| Formula | Symmetry | System | Method | Remark | Result |
|---|---|---|---|---|---|
| Ga2Al3 | C2/m | Zn substituting for Ga, 1 in 12 | r2SCAN+D3(BJ)-ATM | doubtful: it includes the strain energy of another functional's geometry | substitution energy -0.05 eV |
| Bi2Te2S | R3m | sheet, layer count 3 | DFT (LDA) | doubtful | electron affinity χ 4.33 eV |
| TiPdSi2 (010) | P2_1/m | d_slab = 3.5 Å | WC | - | mean density of states in a window of roughly ±0.2 eV centred on E_F 0.812 states/eV per atom |
| 2H-tungsten(IV) selenide | - | neutral tungsten vacancy (VW), +0.8% biaxial strain in the (0001) plane, 24-atom supercell | r2SCAN0 | doubtful: the moment doesn't fit the electron count, so bands are partly filled on this k-mesh | net spin magnetization integrated over the cell 1.5 μ_B; largest on-site spin moment 0.140 μ_B |
| KInTe2 | I4/mcm | zinc atom occupying an indium lattice site (ZnIn), 1 of 8 replaced | DFT-r2SCAN | doubtful: it includes the strain energy of another functional's geometry | substitution energy 1.18 eV |
| LiAlGe | F-43m | - | r2SCAN+rVV10 | - | mean density of states in a window of roughly ±0.4 eV centred on E_F 0.023 states/eV per atom |
| SrAg2Si2 | I4/mmm | arsenic atom occupying a silicon lattice site (AsSi), 1 of 10 replaced | DFT-PBE | - | lattice parameter a 4.417 Å; lattice constant c 10.62 Å; average distance from the dopant site to its nearest neighbor 2.418 Å; volumetric strain based on volume per atom 1.029 % |
| Mo3SeS5 | - | sheet | DFT-HSE06 | doubtful | ionization potential (IP) 6.38 eV |
| Sn2Ge2SeS3 | - | sheet | DFT (LDA) | doubtful | ionization potential (IP) 4.94 eV |
| Sc2Al3InN6 | C2/m | - | SCAN | doubtful: it includes the strain energy of another functional's geometry | ΔH_mix relative to Sc5InN6 (C2/m) and Al5InN6 (C2/m) 158.6 meV atom⁻¹ |
| ordered Si0.25Ge0.75 | P-4m2 | - | DFT-PBEsol | - | lattice parameter a 3.964 Å; lattice constant c 5.605 Å; density 4.638 g/cm3; average nearest-neighbour interatomic distance 2.418 Å; average distance d_avg from Ge to the 4 nearest atoms 2.434 Å |
| Al2Pd3 (110) | I4/mmm | d_slab = 4.4 Å | MEAM (force field) | - | surface formation energy 1.23 J/m² |
| CoFe3 (110) | P4/mmm | d_slab = 4.0 Å | MEAM (force field) | - | surface formation energy 2.23 J/m² |
| ordered GaAs0.2Sb0.8 | R3m | tellurium atom occupying an antimony lattice site (TeSb) (site 1 of 4), dopant: Te, 25% | DFT-r2SCAN | - | mean density of states in a window of roughly ±0.4 eV centred on E_F 0.263 states/eV per atom |
| NbMoN2 | Pmm2 | - | SevenNet-l3i5 (machine-learned potential) | - | Hill-averaged shear modulus G_H 101.9 GPa; Hill Young's modulus E_H 275.9 GPa; VRH Poisson's ratio 0.354 |
| TaNbN2 | Pmc21 | (010) surface, 17.2 Å film | DFT-PBE | - | mean density of states in a window of roughly ±0.2 eV centred on E_F 0.366 states/eV per atom |
| ordered Ba0.5Sr0.5Ti0.5Hf0.5O3 (100) | I-4 | d_slab = 5.7 Å | DFT-PBEsol | - | electron affinity χ 1.33 eV |
| RuPt (11-20) | P-6m2 | d_slab = 9.6 Å | vdW-DF-cx | doubtful: it includes the strain energy of another functional's geometry | surface formation energy 2.95 J/m² |
| LaFe4Sb12 | Im-3 | neutral Fe-on-Sb antisite, 34-atom cell, from the pure elements | PET-OMat-S (machine-learned potential) | - | ΔE_f 2.38 eV |
| PtNi2 | P2/m | (001) surface, 6.3 Å film | DFT-PBEsol | - | surface formation energy 1.80 J/m² |
| chalcopyrite ZnSiAs2 | I-42d | neutral Si vacancy, under -1% of biaxial strain in the (001) plane (on the ordered crystal's own axes), 32-atom cell | DFT-PBEsol | - | mean radial shift ⟨Δr⟩ of the defect's first neighbours (negative if inward) -0.304 Å; largest displacement of a host atom 0.307 Å |
| NaCoF4 (010) | Cmmm | d_slab = 7.1 Å | PET-OMat-S (machine-learned potential) | - | surface formation energy 0.15 J/m² |
| BiSbSe3 | - | sheet | DFT-PBEsol | - | ionization potential (IP) 5.56 eV |
| ordered WGe0.5Si1.5 (010) | Amm2 | d_slab = 6.9 Å | DFT-PBEsol | - | electron work function 4.41 eV |